DFT results

PdRb2I2Br4 [I4/mmm, no. 139] was studied in r2SCAN+rVV10 (remark: without LO-TO splitting), where its highest-frequency Γ mode without LO–TO splitting equals 258 cm-1.
ordered ZnGe0.5Si0.5N2 [P21, no. 4] (at 600 K) was studied in r2SCAN meta-GGA, where its third- to second-order force ratio F3/F2 in percent at classical thermal displacements equals 19, its 4ph percentage of the scattering rate of heat-carrying modes equals 7 and its off-diagonal contribution to lattice thermal conductivity in percent equals 2.